Simulation summary

With r²SCAN + harmonic transition-state theory, we obtain for O hopping between interstitial positions in dititanium nitride in P42/mnm (least favorable direction for diffusion, contained in the (001) plane) (remark: not checked against measurements; one saddle of the network is mostly a move of host atoms, with an assumed prefactor) a log10 of the diffusion coefficient in m²/s at 100 °C of -46.9, a log10 of the diffusion coefficient in m²/s at 400 °C of -28.8, a log10 of the diffusion coefficient in m²/s at 800 °C of -20.4, an activation energy for diffusion from the Arrhenius slope at 400 °C of 3.00 eV and a base-10 logarithm of the Arrhenius prefactor for diffusion in m²/s at 400 °C of -6.3.
With DFT-r2SCAN, we obtain for an N vacancy close to the interface between SiO2 and the underlying Si3N4 (a-Si3N4 side, 5.0 Å from interface 2, site with 3 Si nearest neighbors) (remark: one site in one model; a metastable level in HSE06; the same calculation in HSE06 missed its lab check) an ε(+1/0) − E_VBM, a-Si3N4 of 1.24 eV.